| crystal | space group | system | functional | remark | result |
|---|---|---|---|---|---|
| VHfO4 | P2/c, no. 13 | (010) surface plane, film 10.2 angstroms in thickness | HSE06 | - | electron affinity 4.91 eV |
| Sc2VC2 | C2/c | (010) surface, 4.8 Å film | r²SCAN | - | work function 2.96 eV |
| SrZn | Pnma | (001) surface, 12.4 Å film | HSE06 | - | work function 2.70 eV |
| RuTl2Cl2Br4 | C2/m, no. 12 | (001) surface plane, film 11.6 angstroms in thickness | HSE06 | doubtful: this k-mesh is coarse for a metal | electron affinity 5.33 eV |
| Sc4AsTe4 | C2/m, no. 12 | - | GGA-PBEsol | - | elastic Debye temperature 291.8 K |
| RhCo3Nb4 | Fmm2, no. 42 | - | r2SCAN+rVV10 | doubtful: the cell and its end members may not have kept one structure | energy of mixing from NbRh and NbCo in the Pmma structure 31.17 meV/atom |
| VTa4N5 | P-6m2, no. 187 | neutral boron at an interstitial site, 40-atom simulation cell | r²SCAN | - | density of states within about 0.4 eV of the Fermi level 0.182 states/eV per atom |
| TiRb2Sb2 | Ibam, no. 72 | - | r2SCAN50 | - | calculated band gap 2.68 eV |
| Al2SiS | I-42d, no. 122 | (110) surface plane, film 15.7 angstroms in thickness | r2SCAN+D4 | - | surface energy 0.93 J/m2 |
| Al8C3N4 | R-3m, no. 166 | - | vdW-DF3-opt2 | - | density of states within about 0.4 eV of the Fermi level 0.086 states/eV per atom |
| Al3Sc5 | C2/m, no. 12 | zinc substitutional on aluminum (next to 12 Sc), 1 of 12 replaced | GGA-PBEsol | doubtful: it relaxed to a cell whose proportions differ from the given one's by over 8% | density of states within about 0.4 eV of the Fermi level 1.052 states/eV per atom |
| Pt3Ru4 | I4/mmm, no. 139 | - | r²SCAN | - | lattice constant a 2.708 Å; lattice constant c 27.23 Å; density 16.45 g/cm³; mean distance to the nearest neighbour 2.640 Å; shortest distance between two atoms 2.588 Å |
| Zr7HfC4N | R3m, no. 160 | - | BEEF-vdW | doubtful: it includes the strain energy of another functional's geometry | formation energy -0.91 eV/atom |
| Ti5ScN6 | C2/m, no. 12 | - | HSE06 | - | density of states within about 0.4 eV of the Fermi level 0.303 states/eV per atom |
| GaPd2Mg | Fm-3m, no. 225 | (110) surface plane, film 6.5 angstroms in thickness | BLYP | - | work function 3.71 eV |
| Rh7Lu4Ge6 | Im-3m, no. 229 | neutral lutetium interstitial, 34-atom cell, μi = μi(pure element) | PET-MAD-S 1.6 (machine-learned potential) | - | formation energy 3.89 eV |
| Ag5SrSe4 | Immm, no. 71 | (100) surface plane, film 8.4 angstroms in thickness | LDA | - | ionization potential 4.66 eV |
| SnCoFeCuGe | Pmma, no. 51 | - | PBEsol+DMFT | - | largest lasting moment of a d shell in the paramagnet 0.848 μB; largest instantaneous moment of a d shell 1.890 μB; mass enhancement of the quasiparticles 1.867 |
| GaAl5 | P-3m1 | Pb substituting for Ga, 1 in 4 | MACE-MPA-0 (machine-learned potential) | - | substitution energy 1.23 eV |
| Ag2GeS2Te | Imm2, no. 44 | (010) surface plane, film 17.8 angstroms in thickness | HSE06 | - | calculated band gap 1.08 eV |
| BeCN2 | I-4m2, no. 119 | (100) surface plane, film 14.8 angstroms in thickness | r²SCAN | - | electron affinity 2.06 eV |
| YLaMg | I4mm, no. 107 | (100) surface plane, film 9.4 angstroms in thickness | HSEsol | - | calculated band gap 0.00 eV |
| Al3W | C2/m, no. 12 | zirconium substitutional on tungsten (11-fold site), 12.5% Zr doping | r2SCAN+SOC | - | density of states within about 0.4 eV of the Fermi level 0.264 states/eV per atom |
| IrZrP | Pnma, no. 62 | - | PET-OMat-S (machine-learned potential) | without LO-TO splitting | highest zone-center phonon 363 cm-1 |
| PdCu3Ga3 | P63/m | (0001) surface, 4.2 Å film | r²SCAN | - | density of states within about 0.2 eV of the Fermi level 0.406 states/eV per atom |
| RhZrMg | P4/nmm, no. 129 | (100) surface plane, film 9.7 angstroms in thickness | LDA | - | work function 3.45 eV |
| KClF2 | R-3m, no. 166 | bromine substitutional on chlorine, 1 of 8 replaced | AM05 | doubtful: it includes the strain energy of another functional's geometry | substitution energy -0.37 eV |
| ZrHgS2 | R-3m | (11-20) surface, 3.6 Å film | BLYP | - | ionization potential 4.84 eV |
| SnZrScC | P-6m2, no. 187 | phosphorus substitutional on carbon, 1 of 8 replaced | LDA | - | density of states within about 0.4 eV of the Fermi level 0.359 states/eV per atom |
| Cd2ZnSSe2 | Cmc21 | - | SevenNet-0 (machine-learned potential) | - | formation energy -0.67 eV/atom |
| Cd2ZnMg3S3Se3 | Cm, no. 8 | - | r²SCAN | - | formation energy -1.19 eV/atom |
| Ge4Te3Se | R-3m | - | PET-OMAD-S (machine-learned potential) | doubtful: it includes the strain energy of another functional's geometry | energy of mixing from GeTe and GeSe in the R-3m structure 5.663 meV/atom |